Simulation summary

1. an NbOI2-type monolayer of TiOBr2, in a form with the cell's two metals shifted opposite ways, on its own relaxed lattice: r²SCAN+rVV10 (remark: not checked against measurements) energy relative to the polar phase 2.02 meV per 8-atom cell
2. monolayer of NbOI2-type NbOFCl (Cl and F on alternate bridges, with the metals paired across Cl), in a form with no polar shift, on its own relaxed lattice: r²SCAN+rVV10 (remark: not checked against measurements) energy relative to the polar phase 12.11 meV per 8-atom cell